Calculated properties

| Compound | Space group | System | Theory | Remark | Top optical phonon [cm-1] |
|---|---|---|---|---|---|
| NpIr2Si2 | P4/nmm | uniaxial strain ∥ [001]: +2.25% | PET-OMat-S (machine-learned potential) | not the ground state; without LO-TO splitting | 418 |
| FePdP | P4/nmm | - | PBEsol | without LO-TO splitting | 436 |
| EuCoZn3 | Pm-3m | - | SevenNet-l3i5 (machine-learned potential) | without LO-TO splitting | 326 |
| La5YAs6 | C2/m | - | SevenNet-0 (machine-learned potential) | without LO-TO splitting | 158 |